First-principles data

formula; system; method; change in supercell dipole along the outward surface normal, from the pre-reaction surface to the post-reaction surface free of gaseous products [e Å]
α-quartz SiO2(10-10) with 7.6 vicinal silanols per 100 Å²; "etch step (*O)2SiF2 + HF(g) + NH3(g) → (*O)SiF3 + *OH + NH3(g) (HF breaking the Si-O back bond, with NH3 as the proton's relay; once the site has reacted with 1 HF), simulation box with 1.31 nm² in-plane area"; r2SCAN+rVV10; 0.19